Calculated properties

With r2SCAN+rVV10, we obtain for rhombohedral C21H30AgF6Sb (#146) an avg. Bader vol. (Ag) of 18.0 Å³, an avg. Bader vol. (C) of 8.7 Å³, an avg. Bader vol. (Sb) of 8.2 Å³, an avg. Bader vol. (H) of 6.6 Å³ and an avg. Bader vol. (F) of 16.5 Å³.
With r2SCAN, we obtain for monoclinic Sr2AgAu (#11) a number of electrons in occupied 4d states per Ag atom of 9.9, an occupied Ag 4d band centre relative to EF of -5.11 eV, a number of electrons in occupied 5d states per Au atom of 9.9 and an occupied Au 5d band centre relative to EF of -4.65 eV.
With r2SCAN, we obtain for tetragonal YPtCuGe2 (#119) an atomic volume of 17.5 Å^3/atom.
Calculations on Cu2F3 (Imm2) with r2SCAN+U yield a Fermi-level DOS projected onto Cu 3d orbitals (per eV per Cu atom) of 0.91 and a Fermi-level DOS projected onto F 2p orbitals (per eV per F atom) of 0.11.
Calculations on Na3CePa2Se6 (C2/m) with r2SCAN+rVV10 yield a number of electrons in occupied 4p states per Se atom of 4.6 and an occupied Se 4p band centre relative to EF of -3.90 eV.
With r2SCAN shifted to the HSE06 gap, we obtain for Pb2PtO6 (Pnnm) a long-wavelength index of refraction of 2.71, an optical permittivity ε_opt of 7.35, a 589 nm refractive index of 3.00, a static electronic birefringence of 0.384, a birefringence (λ = 589 nm) of 0.686 and a photon energy hν at the 1 per micron onset of direct absorption of 1.17 eV.
With r2SCAN+rVV10, we obtain for monoclinic Cs2U3S8 (#12) an effective DOS Nv (T = 300 K) of 1.3e+20 cm^-3, a VB1–VB2 splitting in the spin channel of the VBM of 0.44 eV and an energy distance to the opposite-spin VBM of 0.75 eV.
With r2SCAN, we obtain for hexagonal Ta3NbS6 (#182) a ΔE_hull of 0.0 meV per atom, a cohesive energy (E_coh) of 6.08 eV per atom, a ρ_calc of 7.47 g/cc and an E_form (SOC) of -1.275 eV per atom.
With r2SCAN, we obtain for CaAu4Cd2 (I4/mmm) a Fermi-level DOS projected onto Ca 3d orbitals (per eV per Ca atom) of 0.32, a Fermi-level DOS projected onto Au 5d orbitals (per eV per Au atom) of 0.042 and a Fermi-level DOS projected onto Cd 4d orbitals (per eV per Cd atom) of 0.006.
Calculations on monoclinic KNaPaTe3 (#11) with r2SCAN+rVV10 yield an average K Bader charge of 0.78 e, an average Na Bader charge of 0.86 e, an average Pa Bader charge of 1.92 e and an average Te Bader charge of -1.19 e.
With r2SCAN, we obtain for tetragonal La2Au4Ge3Bi (#115) a bare conduction-electron plasma energy Ep of 3.43 eV, a smallest principal Drude plasma energy ħω_p of 2.42 eV, a lowest plasmon energy of 12.32 eV, a localized surface plasmon resonance quality factor −ε1/ε2 at 633 nm of 0.08, a solar absorptivity of the opaque material of 41 % and a daylight transmission at 10 nm thickness of 22 %.
With r2SCAN+U, we obtain for monoclinic Ce2AlVO6 (#14) a conduction-band effective mass of 6.40 m_0.